Simulation summary

Compound	System	Method	Remark	Binding energy (positive if bound) relative to interstitial H 4.7 Å into the amorphous InGaZnO4 (Fermi level at the VBM of amorphous InGaZnO4) [eV]	Binding energy (positive if bound) relative to interstitial H 4.7 Å into the amorphous InGaZnO4 (Fermi level at mid-gap of amorphous InGaZnO4) [eV]	Binding energy (positive if bound) relative to interstitial H 4.7 Å into the amorphous InGaZnO4 (Fermi level at the CBM of amorphous InGaZnO4) [eV]
Ti_Ga + H near the interface of amorphous Al₂O₃ on amorphous InGaZnO₄	2.2 Å into the amorphous InGaZnO4 from interface 1	r2SCAN	one site in one model; includes a wider rearrangement of the stack; not checked against measurements	-0.32	-0.32	-0.32